SrGeMoO6 [P312, No. 149], -2.25% (11-20) biaxial strain, out-of-plane dimension fixed
functional: PBE
conduction-band effective mass: 0.82 m₀

zinc(II) oxide (ZnO)
functional: WC
conduction-band effective mass: 0.13 m₀
measured: electron mass = 0.24 m_e (298 K)

matlockite (PbFCl) [P4/nmm, No. 129], at p = 4 GPa
functional: PBE
conduction-band effective mass: 0.41 m₀

ordered GeS0.25Se1.75 [C2, No. 5]
functional: PBE
conduction-band effective mass: 1.58 m₀

alpha-silver antimony disulfide [C2/c, No. 15], uniaxial strain ε = +1.5% along [001]
functional: mBJ
conduction-band effective mass: 0.80 m₀

SnSi3CGe3 [Cm, No. 8], -1.5% (001) biaxial strain
functional: PBE
remark: doubtful: the gap is so narrow that the bands may be inverted
conduction-band effective mass: 0.30 m₀

YSc3AlN5 [Cm]
functional: vdW-DF
conduction-band effective mass: 0.30 m₀

h-BN [P63/mmc]
functional: rev-vdW-DF2
conduction-band effective mass: 0.52 m₀

ordered InSe0.75S0.25 [P3m1, No. 156]
functional: r2SCAN+D4
conduction-band effective mass: 0.12 m₀

monoclinic zirconium oxide, +1.6% (010) biaxial strain, out-of-plane dimension fixed
functional: PBEsol
remark: doubtful
conduction-band effective mass: 1.85 m₀

H4MgCdO4, free-standing 2D crystal, +4% equibiaxial in-plane strain
functional: PBEsol
conduction-band effective mass: 0.50 m₀

GeSi11 [Cm, No. 8], +1.2% (001) biaxial strain
functional: PBEsol
conduction-band effective mass: 0.27 m₀

Ga4TeSe2S [P3m1, No. 156]
functional: LDA
remark: doubtful: the gap is so narrow that the bands may be inverted
conduction-band effective mass: 0.10 m₀

cubic perovskite silver tantalate, -3% (001) biaxial strain
functional: PBE
conduction-band effective mass: 0.33 m₀

SiAs2O7 [P63/m, No. 176]
functional: PBEsol
conduction-band effective mass: 0.54 m₀

In2GaAlO6 [R3, No. 146], +1.6% (0001) biaxial strain
functional: WC
conduction-band effective mass: 0.18 m₀

PbSrZr2O6 [I-42m, No. 121]
functional: r2SCAN
remark: doubtful
conduction-band effective mass: 0.51 m₀

ZnCdGa4Se8 [C2, No. 5]
functional: r2SCAN
conduction-band effective mass: 0.17 m₀

SnGeSi2O8 [Immm, No. 71]
functional: rSCAN
conduction-band effective mass: 0.33 m₀

orthorhombic silicon(IV) selenide
functional: r2SCAN+D3(BJ)
conduction-band effective mass: 0.67 m₀

SnZnSi2O6 [C2/c, No. 15], +2.25% (100) biaxial strain
functional: r2SCAN
conduction-band effective mass: 1.11 m₀

K2NaGaAs2 [Ibam, No. 72], -3% (001) biaxial strain
functional: PBEsol
conduction-band effective mass: 0.13 m₀

HfZrSn2Se8 [C2, No. 5], -2% (010) biaxial strain
functional: PBEsol
conduction-band effective mass: 0.58 m₀

Ba3HfTi2O9 [P4mm, No. 99], -3% [001] uniaxial strain, lateral dimensions fixed
functional: PBE
conduction-band effective mass: 0.67 m₀

Mg2ScNbO6 [P4/mmm, No. 123]
functional: PBE
conduction-band effective mass: 0.30 m₀

lanthanum dititanate (La2Ti2O7) [Cmc21, No. 36], -0.75% (001) biaxial strain
functional: PBE
conduction-band effective mass: 2.13 m₀

ilmenite cadmium metastannate [R-3, No. 148], -1.5% (0001) biaxial strain
functional: PBEsol
conduction-band effective mass: 0.17 m₀

Sr4IBr7 [Cm]
functional: r2SCAN
conduction-band effective mass: 0.36 m₀

GaBP2 [P3m1, No. 156]
functional: SCAN
conduction-band effective mass: 0.32 m₀

WSO6 [P4mm, No. 99]
functional: PBE+U
conduction-band effective mass: 1.25 m₀

ordered SnS0.5Se1.5 [P3m1, No. 156], -1.5% (0001) biaxial strain
functional: PBE+D3(BJ)
conduction-band effective mass: 0.30 m₀

ZnHgSSe [P3m1, No. 156], at p = 1.5 GPa
functional: r2SCAN
conduction-band effective mass: 0.08 m₀